Relaxed structures from a DFT study of Ru(EtCp)2 adsorbed on Ru(10-15) precovered with 11.8 H per nm²

They can include metastable forms and reference structures, such as a clean host or a free molecule. Learned potentials proposed many of the starting structures, and made any amorphous part.

A slab (C14H38Ru101), relaxed in rev-vdW-DF2 with the first 50 atoms held:
153
Lattice="14.2115 0 0 -6.4626 11.9131 0 0 0 27.5" pbc="T T F"
Ru 7.378 0.919 6
Ru 6.086 3.301 6
Ru 4.793 5.684 6
Ru 3.501 8.067 6
Ru 2.208 10.449 6
Ru 0.273 0.148 6.134
Ru -1.02 2.53 6.134
Ru -2.312 4.913 6.134
Ru -3.605 7.296 6.134
Ru -4.897 9.678 6.134
Ru 4.793 1.058 6.803
Ru 3.501 3.441 6.803
Ru 2.208 5.824 6.803
Ru 0.916 8.206 6.803
Ru -0.377 10.589 6.803
Ru 11.899 0.287 6.937
Ru 10.607 2.67 6.937
Ru 9.314 5.053 6.937
Ru 8.022 7.435 6.937
Ru 6.729 9.818 6.937
Ru 2.208 1.198 7.607
Ru 0.916 3.581 7.607
Ru -0.377 5.963 7.607
Ru -1.669 8.346 7.607
Ru -2.962 10.729 7.607
Ru 9.314 0.427 7.741
Ru 8.022 2.81 7.741
Ru 6.729 5.192 7.741
Ru 5.437 7.575 7.741
Ru 4.144 9.957 7.741
Ru -0.377 1.338 8.41
Ru -1.669 3.72 8.41
Ru -2.962 6.103 8.41
Ru -4.254 8.485 8.41
Ru -5.547 10.868 8.41
Ru 6.729 0.567 8.544
Ru 5.437 2.949 8.544
Ru 4.144 5.332 8.544
Ru 2.852 7.714 8.544
Ru 1.559 10.097 8.544
Ru 11.25 1.477 9.214
Ru 9.957 3.86 9.214
Ru 8.665 6.242 9.214
Ru 7.372 8.625 9.214
Ru 6.08 11.008 9.214
Ru 4.144 0.706 9.348
Ru 2.852 3.089 9.348
Ru 1.559 5.471 9.348
Ru 0.267 7.854 9.348
Ru -1.026 10.237 9.348
Ru 8.658 1.614 10.009
Ru 7.373 3.999 10.015
Ru 6.083 6.382 10.023
Ru 4.79 8.765 10.017
Ru 3.481 11.138 10.024
Ru 1.557 0.848 10.108
Ru 0.258 3.228 10.12
Ru -1.027 5.619 10.116
Ru -2.318 7.998 10.132
Ru -3.609 10.372 10.115
Ru 6.067 1.748 10.79
Ru 4.785 4.128 10.798
Ru 3.484 6.517 10.791
Ru 2.19 8.9 10.802
Ru 0.886 11.275 10.816
Ru 13.165 0.974 10.946
Ru 10.569 5.734 10.931
Ru 11.872 3.36 10.95
Ru 9.3 8.136 10.973
Ru 8.008 10.501 10.957
Ru 3.469 1.861 11.601
Ru 2.153 4.252 11.595
Ru 0.881 6.633 11.611
Ru -1.703 11.421 11.574
Ru 10.568 1.112 11.726
Ru 9.288 3.499 11.711
Ru 8.013 5.883 11.717
Ru 6.724 8.256 11.735
Ru -0.398 9.012 11.666
Ru 5.406 10.647 11.741
Ru 0.914 2.015 12.329
Ru -0.425 4.443 12.33
Ru -1.731 6.754 12.35
Ru -2.943 9.155 12.383
Ru -4.266 11.606 12.384
Ru 8.002 1.271 12.534
Ru 6.694 3.609 12.532
Ru 5.399 5.989 12.537
Ru 4.087 8.381 12.525
Ru 2.756 10.76 12.559
Ru 11.298 4.614 13.135
H 9.555 0.543 13.238
Ru 12.644 2.238 13.198
H 7.041 5.371 13.235
Ru 10.036 6.948 13.155
H 5.704 7.716 13.199
H 4.381 10.088 13.218
Ru 7.425 11.785 13.153
Ru 5.379 1.342 13.323
H 8.341 2.961 13.266
Ru 4.153 3.77 13.262
Ru 2.866 6.159 13.255
Ru 1.558 8.536 13.28
Ru 8.787 9.379 13.257
Ru 0.181 10.88 13.343
H 11.152 1.392 13.41
H 2.366 4.342 13.438
H 7.292 8.556 13.423
H 5.914 11.008 13.451
H -0.065 3.088 13.685
H 7.077 0.737 13.986
H 5.659 3.095 14.045
H 3.191 7.782 14.039
H 4.364 5.418 14.106
H 10.005 5.434 14.115
H 1.783 10.231 14.084
H 11.634 3.217 14.283
H 9.004 7.946 14.289
Ru -1.026 8.565 14.255
H 7.682 10.375 14.255
C -3.69 10.661 14.301
H 13.06 0.936 14.37
C 2.647 0.203 14.457
C -2.284 10.284 14.758
H 1.744 0.623 14.912
C 3.949 0.786 14.857
H 0.226 5.786 14.892
H -4.491 10.081 14.871
C -1.536 11.596 14.875
C -0.128 6.692 15.381
H -2.483 5.115 15.463
H 1.746 7.954 15.514
C 0.658 7.876 15.595
H 3.301 2.66 15.701
H -0.792 11.639 15.683
H -2.455 9.962 15.796
C 3.918 1.79 16.002
C -1.37 6.825 16.081
H 4.933 2.176 16.185
H 10.026 6.851 16.242
C -0.175 8.804 16.307
C -2.332 5.727 16.375
C -1.403 8.135 16.602
H 0.133 9.782 16.669
C 10.537 6.168 16.939
H -1.827 5.039 17.081
H 9.881 5.3 17.089
H 2.324 0.838 17.177
H -2.233 8.551 17.168
C 3.362 1.183 17.3
H 3.969 0.322 17.619
H -3.563 6.679 17.909
H 3.377 1.925 18.111

A slab (C14H38Ru101), relaxed in rev-vdW-DF2 with the first 50 atoms held:
153
Lattice="14.2115 0 0 -6.4626 11.9131 0 0 0 27.5" pbc="T T F"
Ru 7.378 0.919 6
Ru 6.086 3.301 6
Ru 4.793 5.684 6
Ru 3.501 8.067 6
Ru 2.208 10.449 6
Ru 0.273 0.148 6.134
Ru -1.02 2.53 6.134
Ru -2.312 4.913 6.134
Ru -3.605 7.296 6.134
Ru -4.897 9.678 6.134
Ru 4.793 1.058 6.803
Ru 3.501 3.441 6.803
Ru 2.208 5.824 6.803
Ru 0.916 8.206 6.803
Ru -0.377 10.589 6.803
Ru 11.899 0.287 6.937
Ru 10.607 2.67 6.937
Ru 9.314 5.053 6.937
Ru 8.022 7.435 6.937
Ru 6.729 9.818 6.937
Ru 2.208 1.198 7.607
Ru 0.916 3.581 7.607
Ru -0.377 5.963 7.607
Ru -1.669 8.346 7.607
Ru -2.962 10.729 7.607
Ru 9.314 0.427 7.741
Ru 8.022 2.81 7.741
Ru 6.729 5.192 7.741
Ru 5.437 7.575 7.741
Ru 4.144 9.957 7.741
Ru -0.377 1.338 8.41
Ru -1.669 3.72 8.41
Ru -2.962 6.103 8.41
Ru -4.254 8.485 8.41
Ru -5.547 10.868 8.41
Ru 6.729 0.567 8.544
Ru 5.437 2.949 8.544
Ru 4.144 5.332 8.544
Ru 2.852 7.714 8.544
Ru 1.559 10.097 8.544
Ru 11.25 1.477 9.214
Ru 9.957 3.86 9.214
Ru 8.665 6.242 9.214
Ru 7.372 8.625 9.214
Ru 6.08 11.008 9.214
Ru 4.144 0.706 9.348
Ru 2.852 3.089 9.348
Ru 1.559 5.471 9.348
Ru 0.267 7.854 9.348
Ru -1.026 10.237 9.348
Ru 8.655 1.614 10.005
Ru 7.373 4 10.013
Ru 6.083 6.38 10.021
Ru 4.788 8.77 10.015
Ru 3.486 11.136 10.018
Ru 1.555 0.846 10.102
Ru 0.263 3.222 10.116
Ru -1.023 5.617 10.128
Ru -2.324 8.003 10.128
Ru -3.607 10.371 10.119
Ru 6.064 1.748 10.793
Ru 4.785 4.129 10.8
Ru 3.485 6.519 10.797
Ru 2.191 8.902 10.805
Ru 0.891 11.28 10.819
Ru 13.156 0.98 10.939
Ru 10.575 5.733 10.932
Ru 8.011 10.491 10.947
Ru 11.877 3.356 10.953
Ru 9.3 8.137 10.97
Ru 3.459 1.863 11.603
Ru 2.149 4.255 11.595
Ru 0.888 6.639 11.613
Ru -1.707 11.421 11.577
Ru 10.566 1.102 11.72
Ru 9.283 3.494 11.722
Ru 8.016 5.883 11.718
Ru 6.719 8.26 11.733
Ru -0.399 9.016 11.672
Ru 5.431 10.655 11.72
Ru 0.888 1.992 12.322
Ru -0.402 4.423 12.357
Ru -1.729 6.792 12.365
Ru -2.94 9.145 12.396
Ru -4.294 11.608 12.367
Ru 8.005 1.275 12.532
Ru 6.696 3.616 12.53
Ru 5.399 5.991 12.538
Ru 4.105 8.406 12.524
Ru 2.783 10.766 12.553
Ru 11.26 4.596 13.137
Ru 7.387 11.757 13.138
H 9.546 0.55 13.244
Ru 12.616 2.193 13.199
H 7.044 5.375 13.236
Ru 10.023 6.946 13.157
H 5.704 7.713 13.202
H 4.459 10.136 13.24
Ru 5.37 1.345 13.322
H 8.351 2.968 13.271
Ru 4.152 3.777 13.263
Ru 2.866 6.174 13.259
Ru 1.567 8.551 13.279
Ru 8.763 9.372 13.254
Ru 0.193 10.895 13.336
H 11.146 1.329 13.415
H 2.365 4.361 13.436
H 7.294 8.508 13.424
H -1.338 5.434 13.59
H -0.074 3.051 13.681
H 7.069 0.751 13.985
H 5.656 3.101 14.039
H 3.175 7.796 14.041
H 4.368 5.424 14.106
H 10.001 5.436 14.136
H 1.794 10.251 14.073
H 11.515 3.157 14.23
H 7.623 10.331 14.249
H 8.999 7.944 14.294
Ru -1.003 8.608 14.282
C -3.701 10.663 14.291
C 2.612 0.205 14.426
H 12.954 0.854 14.358
C 3.902 0.814 14.835
C -2.291 10.316 14.762
H 1.697 0.611 14.876
H -4.493 10.077 14.865
C -1.568 11.642 14.878
H 0.379 5.894 15.009
H -2.391 5.153 15.5
C -0.032 6.787 15.476
H 3.221 2.699 15.626
H 1.769 8.15 15.587
C 0.688 8.011 15.674
H -0.827 11.701 15.686
H -2.467 9.999 15.801
C 3.838 1.839 15.959
C -1.302 6.877 16.132
H 4.845 2.236 16.159
H 10.093 6.845 16.308
C -0.202 8.915 16.342
C -2.239 5.754 16.418
C -1.409 8.198 16.618
H 0.053 9.913 16.692
C 10.625 6.167 16.995
H 2.223 0.897 17.11
H -1.719 5.066 17.113
H 9.987 5.285 17.143
H -2.273 8.586 17.152
C 3.253 1.255 17.254
H 3.86 0.407 17.608
H 3.238 2.014 18.049
H -3.479 6.671 17.968

A slab (C14H38Ru101), relaxed in rev-vdW-DF2 with the first 50 atoms held:
153
Lattice="14.2115 0 0 -6.4626 11.9131 0 0 0 27.5" pbc="T T F"
Ru 7.378 0.919 6
Ru 6.086 3.301 6
Ru 4.793 5.684 6
Ru 3.501 8.067 6
Ru 2.208 10.449 6
Ru 0.273 0.148 6.134
Ru -1.02 2.53 6.134
Ru -2.312 4.913 6.134
Ru -3.605 7.296 6.134
Ru -4.897 9.678 6.134
Ru 4.793 1.058 6.803
Ru 3.501 3.441 6.803
Ru 2.208 5.824 6.803
Ru 0.916 8.206 6.803
Ru -0.377 10.589 6.803
Ru 11.899 0.287 6.937
Ru 10.607 2.67 6.937
Ru 9.314 5.053 6.937
Ru 8.022 7.435 6.937
Ru 6.729 9.818 6.937
Ru 2.208 1.198 7.607
Ru 0.916 3.581 7.607
Ru -0.377 5.963 7.607
Ru -1.669 8.346 7.607
Ru -2.962 10.729 7.607
Ru 9.314 0.427 7.741
Ru 8.022 2.81 7.741
Ru 6.729 5.192 7.741
Ru 5.437 7.575 7.741
Ru 4.144 9.957 7.741
Ru -0.377 1.338 8.41
Ru -1.669 3.72 8.41
Ru -2.962 6.103 8.41
Ru -4.254 8.485 8.41
Ru -5.547 10.868 8.41
Ru 6.729 0.567 8.544
Ru 5.437 2.949 8.544
Ru 4.144 5.332 8.544
Ru 2.852 7.714 8.544
Ru 1.559 10.097 8.544
Ru 11.25 1.477 9.214
Ru 9.957 3.86 9.214
Ru 8.665 6.242 9.214
Ru 7.372 8.625 9.214
Ru 6.08 11.008 9.214
Ru 4.144 0.706 9.348
Ru 2.852 3.089 9.348
Ru 1.559 5.471 9.348
Ru 0.267 7.854 9.348
Ru -1.026 10.237 9.348
Ru 8.657 1.616 10.005
Ru 7.375 3.995 10.012
Ru 6.084 6.389 10.016
Ru 4.79 8.763 10.016
Ru 3.48 11.138 10.024
Ru 1.557 0.845 10.109
Ru 0.262 3.224 10.123
Ru -1.032 5.619 10.121
Ru -2.318 8 10.136
Ru -3.609 10.374 10.12
Ru 6.067 1.749 10.789
Ru 4.79 4.133 10.8
Ru 3.483 6.513 10.801
Ru 2.184 8.899 10.816
Ru 0.886 11.275 10.815
Ru 13.168 0.972 10.948
Ru 10.572 5.74 10.936
Ru 9.298 8.124 10.945
Ru 8.003 10.511 10.943
Ru 11.874 3.362 10.951
Ru 3.468 1.865 11.605
Ru 2.158 4.247 11.595
Ru 0.87 6.624 11.589
Ru -1.705 11.42 11.582
Ru 10.565 1.111 11.723
Ru 9.293 3.501 11.709
Ru 8.008 5.886 11.712
Ru 6.739 8.268 11.731
Ru -0.408 9.014 11.672
Ru 5.403 10.644 11.739
Ru 0.913 2.005 12.335
Ru -0.439 4.427 12.333
Ru -1.741 6.756 12.361
Ru -2.981 9.161 12.388
Ru -4.268 11.572 12.405
Ru 8.007 1.274 12.529
Ru 6.702 3.614 12.529
Ru 5.438 6.018 12.521
Ru 4.117 8.383 12.53
Ru 2.766 10.773 12.553
Ru 11.29 4.612 13.138
H 9.551 0.551 13.25
Ru 12.637 2.232 13.201
H 7.057 5.353 13.239
Ru 9.992 6.955 13.151
H 5.774 7.772 13.239
Ru 8.717 9.338 13.158
H 4.376 10.093 13.222
Ru 7.407 11.754 13.158
Ru 5.388 1.357 13.317
H 8.346 2.961 13.265
Ru 4.166 3.78 13.255
Ru 2.914 6.144 13.293
Ru 1.551 8.57 13.318
Ru 0.179 10.882 13.343
H 11.138 1.403 13.412
H 1.177 6.7 13.368
H 2.379 4.356 13.454
H 5.871 11.044 13.455
H -0.066 3.073 13.688
H 7.082 0.747 13.978
H 5.675 3.103 14.039
H 3.199 7.791 14.046
H 9.994 5.434 14.104
H 4.392 5.457 14.103
H 1.812 10.211 14.091
H 8.779 7.855 14.178
H 7.586 10.298 14.206
H 11.639 3.221 14.294
Ru -1.052 8.617 14.277
H 13.059 0.931 14.368
C -3.672 10.724 14.352
C 2.657 0.256 14.473
H -4.473 10.111 14.845
C -2.269 10.358 14.797
H 1.749 0.696 14.897
C 3.961 0.853 14.858
C -1.518 11.667 14.893
H 0.087 5.791 14.988
H -2.601 5.167 15.535
C -0.246 6.718 15.451
H 1.655 7.941 15.583
H 3.305 2.739 15.669
C 0.567 7.883 15.668
H -0.77 11.722 15.695
H -2.432 10.06 15.843
C 3.921 1.874 15.989
C -1.493 6.887 16.132
H 4.934 2.262 16.174
H 9.892 6.948 16.174
C -2.481 5.812 16.427
C -0.252 8.839 16.354
C -1.503 8.202 16.636
H 0.074 9.812 16.711
C 10.37 6.29 16.917
H 9.7 5.434 17.078
H 2.317 0.937 17.16
H -2.015 5.151 17.183
H -2.332 8.643 17.184
C 3.351 1.288 17.29
H 3.959 0.435 17.632
H 10.449 6.839 17.868
H 3.354 2.044 18.088

A slab (C14H38Ru101), relaxed in rev-vdW-DF2 with the first 50 atoms held:
153
Lattice="14.2115 0 0 -6.4626 11.9131 0 0 0 27.5" pbc="T T F"
Ru 7.378 0.919 6
Ru 6.086 3.301 6
Ru 4.793 5.684 6
Ru 3.501 8.067 6
Ru 2.208 10.449 6
Ru 0.273 0.148 6.134
Ru -1.02 2.53 6.134
Ru -2.312 4.913 6.134
Ru -3.605 7.296 6.134
Ru -4.897 9.678 6.134
Ru 4.793 1.058 6.803
Ru 3.501 3.441 6.803
Ru 2.208 5.824 6.803
Ru 0.916 8.206 6.803
Ru -0.377 10.589 6.803
Ru 11.899 0.287 6.937
Ru 10.607 2.67 6.937
Ru 9.314 5.053 6.937
Ru 8.022 7.435 6.937
Ru 6.729 9.818 6.937
Ru 2.208 1.198 7.607
Ru 0.916 3.581 7.607
Ru -0.377 5.963 7.607
Ru -1.669 8.346 7.607
Ru -2.962 10.729 7.607
Ru 9.314 0.427 7.741
Ru 8.022 2.81 7.741
Ru 6.729 5.192 7.741
Ru 5.437 7.575 7.741
Ru 4.144 9.957 7.741
Ru -0.377 1.338 8.41
Ru -1.669 3.72 8.41
Ru -2.962 6.103 8.41
Ru -4.254 8.485 8.41
Ru -5.547 10.868 8.41
Ru 6.729 0.567 8.544
Ru 5.437 2.949 8.544
Ru 4.144 5.332 8.544
Ru 2.852 7.714 8.544
Ru 1.559 10.097 8.544
Ru 11.25 1.477 9.214
Ru 9.957 3.86 9.214
Ru 8.665 6.242 9.214
Ru 7.372 8.625 9.214
Ru 6.08 11.008 9.214
Ru 4.144 0.706 9.348
Ru 2.852 3.089 9.348
Ru 1.559 5.471 9.348
Ru 0.267 7.854 9.348
Ru -1.026 10.237 9.348
Ru 8.657 1.61 10.021
Ru 7.367 4.003 10.017
Ru 6.085 6.38 10.025
Ru 4.789 8.767 10.022
Ru 3.485 11.139 10.027
Ru 1.557 0.846 10.111
Ru 0.266 3.224 10.12
Ru -1.021 5.614 10.126
Ru -2.321 7.999 10.123
Ru -3.608 10.374 10.118
Ru 6.067 1.749 10.781
Ru 4.783 4.131 10.766
Ru 3.486 6.522 10.768
Ru 2.19 8.9 10.804
Ru 0.888 11.276 10.806
Ru 13.163 0.971 10.944
Ru 10.578 5.726 10.946
Ru 11.868 3.357 10.954
Ru 9.295 8.136 10.962
Ru 8.008 10.5 10.96
Ru 3.477 1.872 11.599
Ru 2.166 4.267 11.59
Ru 0.901 6.64 11.611
Ru -1.703 11.424 11.571
Ru 10.564 1.106 11.737
Ru 9.266 3.483 11.732
Ru 8.017 5.892 11.725
Ru 6.723 8.256 11.742
Ru -0.394 9.013 11.67
Ru 5.409 10.645 11.745
Ru 0.931 2.03 12.329
Ru -0.361 4.42 12.349
Ru -1.711 6.815 12.352
Ru -2.932 9.139 12.382
Ru -4.254 11.614 12.395
Ru 7.953 1.241 12.513
Ru 6.637 3.594 12.547
Ru 5.375 5.977 12.509
Ru 4.074 8.348 12.537
Ru 2.73 10.78 12.564
H 9.542 0.543 13.245
Ru 12.67 2.214 13.193
Ru 4.101 3.803 13.239
Ru 11.307 4.607 13.184
H 7.008 5.353 13.234
Ru 2.86 6.117 13.239
Ru 10.05 6.98 13.159
H 5.694 7.692 13.206
Ru 8.799 9.383 13.247
H 4.371 10.077 13.186
Ru 7.441 11.786 13.153
Ru 5.378 1.343 13.299
H 8.204 2.938 13.253
Ru 1.555 8.551 13.293
Ru 0.174 10.891 13.312
H 11.165 1.402 13.42
H 9.853 3.726 13.43
H 7.296 8.572 13.423
H 5.93 10.986 13.443
H -1.355 5.445 13.607
H -0.02 3.064 13.68
H 5.646 3.09 14.045
H 3.166 7.773 14.048
H 1.8 10.271 14.083
H 10.201 5.566 14.241
H 11.68 3.226 14.291
H 9.019 7.96 14.302
Ru -1 8.587 14.285
H 7.728 10.393 14.268
C -3.622 10.689 14.322
H 13.066 0.922 14.376
C 2.708 0.229 14.468
H 3.497 4.98 14.486
C -2.208 10.329 14.774
C -1.448 11.647 14.847
H 1.803 0.654 14.915
C 4.007 0.82 14.868
H -4.41 10.106 14.888
H 0.388 5.855 15.031
C -0.018 6.756 15.489
H -2.36 5.109 15.584
H 1.79 8.107 15.578
H -0.69 11.703 15.645
C 0.707 7.981 15.664
H 3.318 2.651 15.763
H -2.374 10.051 15.827
C 3.97 1.799 16.032
H 4.975 2.217 16.198
C -1.278 6.856 16.16
C -0.173 8.894 16.334
H 10.118 6.808 16.375
C -2.204 5.735 16.483
C -1.381 8.186 16.625
H 0.088 9.894 16.669
C 10.665 6.152 17.07
H 2.443 0.754 17.21
H -1.667 5.072 17.188
H 10.038 5.267 17.249
H -2.239 8.584 17.162
C 3.464 1.145 17.326
H 4.116 0.308 17.624
H -3.429 6.68 18.028
H 3.456 1.873 18.15

A slab (C14H38Ru101), relaxed in rev-vdW-DF2 with the first 50 atoms held:
153
Lattice="14.2115 0 0 -6.4626 11.9131 0 0 0 27.5" pbc="T T F"
Ru 7.378 0.919 6
Ru 6.086 3.301 6
Ru 4.793 5.684 6
Ru 3.501 8.067 6
Ru 2.208 10.449 6
Ru 0.273 0.148 6.134
Ru -1.02 2.53 6.134
Ru -2.312 4.913 6.134
Ru -3.605 7.296 6.134
Ru -4.897 9.678 6.134
Ru 4.793 1.058 6.803
Ru 3.501 3.441 6.803
Ru 2.208 5.824 6.803
Ru 0.916 8.206 6.803
Ru -0.377 10.589 6.803
Ru 11.899 0.287 6.937
Ru 10.607 2.67 6.937
Ru 9.314 5.053 6.937
Ru 8.022 7.435 6.937
Ru 6.729 9.818 6.937
Ru 2.208 1.198 7.607
Ru 0.916 3.581 7.607
Ru -0.377 5.963 7.607
Ru -1.669 8.346 7.607
Ru -2.962 10.729 7.607
Ru 9.314 0.427 7.741
Ru 8.022 2.81 7.741
Ru 6.729 5.192 7.741
Ru 5.437 7.575 7.741
Ru 4.144 9.957 7.741
Ru -0.377 1.338 8.41
Ru -1.669 3.72 8.41
Ru -2.962 6.103 8.41
Ru -4.254 8.485 8.41
Ru -5.547 10.868 8.41
Ru 6.729 0.567 8.544
Ru 5.437 2.949 8.544
Ru 4.144 5.332 8.544
Ru 2.852 7.714 8.544
Ru 1.559 10.097 8.544
Ru 11.25 1.477 9.214
Ru 9.957 3.86 9.214
Ru 8.665 6.242 9.214
Ru 7.372 8.625 9.214
Ru 6.08 11.008 9.214
Ru 4.144 0.706 9.348
Ru 2.852 3.089 9.348
Ru 1.559 5.471 9.348
Ru 0.267 7.854 9.348
Ru -1.026 10.237 9.348
Ru 8.666 1.617 10.02
Ru 7.37 4.002 10.022
Ru 6.08 6.38 10.02
Ru 4.788 8.766 10.018
Ru 3.495 11.148 10.021
Ru 1.564 0.846 10.12
Ru 0.27 3.23 10.12
Ru -1.023 5.616 10.117
Ru -2.319 7.992 10.111
Ru -3.603 10.374 10.117
Ru 6.069 1.75 10.769
Ru 4.772 4.132 10.767
Ru 3.481 6.515 10.766
Ru 2.187 8.897 10.766
Ru 0.895 11.28 10.77
Ru 13.172 0.978 10.95
Ru 10.58 5.738 10.94
Ru 9.286 8.125 10.94
Ru 8 10.511 10.949
Ru 11.879 3.36 10.95
Ru 3.485 1.893 11.618
Ru 2.195 4.275 11.62
Ru 0.907 6.654 11.62
Ru -0.38 9.048 11.636
Ru -1.682 11.429 11.621
Ru 10.586 1.117 11.728
Ru 9.288 3.5 11.727
Ru 8.002 5.884 11.723
Ru 6.702 8.257 11.732
Ru 5.416 10.645 11.732
Ru 0.889 2.025 12.377
Ru -0.397 4.413 12.378
Ru -1.728 6.771 12.376
Ru -3.022 9.159 12.375
Ru -4.274 11.558 12.377
Ru 7.959 1.232 12.516
Ru 6.663 3.619 12.518
Ru 5.373 6.001 12.512
Ru 4.083 8.383 12.509
Ru 2.799 10.764 12.51
Ru 11.27 4.592 13.145
Ru 9.984 6.96 13.149
H -1.38 8.5 13.096
Ru 8.699 9.329 13.145
H 9.617 0.563 13.215
Ru 12.572 2.191 13.15
H 8.314 2.968 13.214
H 6.999 5.366 13.227
H 5.706 7.722 13.247
H 4.421 10.107 13.247
Ru 7.398 11.724 13.151
Ru 5.435 1.409 13.285
Ru 4.144 3.788 13.286
Ru 2.858 6.173 13.286
Ru 1.59 8.556 13.291
Ru 0.287 10.956 13.295
H 1.28 0.682 13.644
H -0.022 3.081 13.646
H -1.342 5.464 13.67
H -3.909 10.189 13.67
H 12.644 0.694 14.172
H 11.389 3.092 14.169
H 10.095 5.479 14.195
H 8.813 7.862 14.201
H 7.488 10.226 14.163
H 5.995 0.187 14.471
H 4.695 2.548 14.474
H 3.44 4.947 14.474
H 2.172 7.333 14.483
H 0.921 9.735 14.473
H 7.029 3.793 15.031
H 9.792 2.089 15.181
C 8.997 1.623 15.759
H 3.21 11.391 15.902
C 7.495 3.734 16.045
H 8.42 4.33 15.963
C 8.943 0.244 16.155
C 7.844 2.302 16.293
H 10.79 4.163 16.526
H -1.729 4.697 16.617
H 6.334 5.409 16.788
C 7.75 0.058 16.928
C 7.075 1.32 17.012
C 6.531 4.359 17.047
H 5.563 3.834 17.052
H 12.374 2.282 17.187
C 11.637 4.32 17.211
H 0.949 11.035 17.364
H 6.137 1.502 17.529
Ru 9.059 1.5 17.938
C 12.012 3.021 17.922
H 11.355 5.107 17.925
H 6.944 4.323 18.067
H -1.349 3.213 18.603
C 10.901 2.404 18.722
H 11.544 0.254 18.86
C 10.826 1.026 19.128
H 9.517 4.123 19.173
C 9.761 3.07 19.292
C 9.658 0.847 19.939
C 8.995 2.114 20.038
H 2.87 11.83 20.397
H 8.079 2.315 20.586

A slab (C14H38Ru101), relaxed in rev-vdW-DF2 with the first 50 atoms held:
153
Lattice="14.2115 0 0 -6.4626 11.9131 0 0 0 27.5" pbc="T T F"
Ru 7.378 0.919 6
Ru 6.086 3.301 6
Ru 4.793 5.684 6
Ru 3.501 8.067 6
Ru 2.208 10.449 6
Ru 0.273 0.148 6.134
Ru -1.02 2.53 6.134
Ru -2.312 4.913 6.134
Ru -3.605 7.296 6.134
Ru -4.897 9.678 6.134
Ru 4.793 1.058 6.803
Ru 3.501 3.441 6.803
Ru 2.208 5.824 6.803
Ru 0.916 8.206 6.803
Ru -0.377 10.589 6.803
Ru 11.899 0.287 6.937
Ru 10.607 2.67 6.937
Ru 9.314 5.053 6.937
Ru 8.022 7.435 6.937
Ru 6.729 9.818 6.937
Ru 2.208 1.198 7.607
Ru 0.916 3.581 7.607
Ru -0.377 5.963 7.607
Ru -1.669 8.346 7.607
Ru -2.962 10.729 7.607
Ru 9.314 0.427 7.741
Ru 8.022 2.81 7.741
Ru 6.729 5.192 7.741
Ru 5.437 7.575 7.741
Ru 4.144 9.957 7.741
Ru -0.377 1.338 8.41
Ru -1.669 3.72 8.41
Ru -2.962 6.103 8.41
Ru -4.254 8.485 8.41
Ru -5.547 10.868 8.41
Ru 6.729 0.567 8.544
Ru 5.437 2.949 8.544
Ru 4.144 5.332 8.544
Ru 2.852 7.714 8.544
Ru 1.559 10.097 8.544
Ru 11.25 1.477 9.214
Ru 9.957 3.86 9.214
Ru 8.665 6.242 9.214
Ru 7.372 8.625 9.214
Ru 6.08 11.008 9.214
Ru 4.144 0.706 9.348
Ru 2.852 3.089 9.348
Ru 1.559 5.471 9.348
Ru 0.267 7.854 9.348
Ru -1.026 10.237 9.348
Ru 8.69 1.615 10.017
Ru 7.372 4.002 10.004
Ru 6.069 6.391 10.009
Ru 4.797 8.773 10.015
Ru 3.504 11.163 10.018
Ru 1.551 0.838 10.123
Ru 0.265 3.222 10.118
Ru -1.032 5.61 10.124
Ru -2.319 7.99 10.118
Ru -3.616 10.374 10.121
Ru 6.073 1.759 10.777
Ru 4.774 4.14 10.774
Ru 3.485 6.525 10.775
Ru 2.19 8.905 10.781
Ru 0.896 11.291 10.771
Ru 13.179 0.985 10.932
Ru 11.875 3.346 10.912
Ru 10.582 5.754 10.947
Ru 9.295 8.112 10.895
Ru 8.008 10.498 10.953
Ru 3.47 1.886 11.598
Ru 2.181 4.272 11.598
Ru 0.897 6.656 11.606
Ru -0.4 9.035 11.611
Ru -1.699 11.407 11.604
Ru 9.276 3.508 11.712
Ru 7.966 5.855 11.73
Ru 5.407 10.633 11.738
Ru 6.68 8.26 11.759
Ru 10.56 1.103 11.864
Ru 0.893 2.009 12.39
Ru -0.435 4.393 12.4
Ru -1.704 6.771 12.405
Ru -3.027 9.154 12.399
Ru -4.29 11.551 12.398
Ru 7.951 1.268 12.465
Ru 6.713 3.611 12.494
Ru 5.391 6.059 12.526
Ru 4.09 8.372 12.462
Ru 2.793 10.786 12.475
H 1.18 5.275 12.977
H -0.124 7.671 13.008
H -1.405 10.031 12.984
H 3.83 0.516 13.052
Ru 12.58 2.221 13.148
H 2.542 2.912 13.071
Ru 11.246 4.576 13.1
Ru 9.935 6.94 13.14
Ru 8.682 9.249 13.117
Ru 7.392 11.746 13.21
Ru 5.452 1.416 13.33
Ru 4.154 3.804 13.315
Ru 2.89 6.196 13.296
Ru 1.599 8.59 13.297
Ru 0.304 10.95 13.292
H 8.263 5.818 13.543
H -3.954 10.17 13.65
H 1.227 0.663 13.691
H -0.056 3.061 13.676
H -1.338 5.416 13.668
H -2.692 7.797 13.656
H 5.672 4.677 13.779
C 10.683 0.007 13.899
H 6.936 2.288 13.853
Ru 7.324 7.156 14.112
H 10.267 5.523 14.243
H 7.883 10.375 14.215
C 5.455 11.126 14.206
H 3.27 11.433 14.309
H 8.991 2.366 14.362
H 5.37 10.051 14.374
H 5.999 0.147 14.484
C 10.899 1.357 14.498
H 4.592 2.509 14.481
H 3.37 4.901 14.477
H 2.208 7.382 14.464
H 1.086 9.85 14.488
C 12.779 0.027 15.06
C 12.191 1.352 15.135
C 9.792 2.183 15.1
H 10.187 3.187 15.345
H 3.982 6.658 15.645
H 3.909 9.162 15.576
H 12.462 2.082 15.902
H 6.932 11.544 15.87
H 6.408 5.002 16.025
H 9.02 5.702 16.041
C 6.799 6.018 16.021
C 8.175 6.385 16.038
C 8.252 7.813 16.035
C 6.909 8.316 16.037
H 8.738 0.55 16.103
C 6.003 7.211 16.077
H 9.16 8.408 16.078
H 6.627 9.363 16.09
C 9.198 1.52 16.349
C 4.542 7.245 16.396
C 3.925 8.63 16.54
H 8.409 2.155 16.778
H 2.88 8.547 16.868
H 9.966 1.354 17.12
H 4.422 6.687 17.343
H 4.467 9.246 17.275
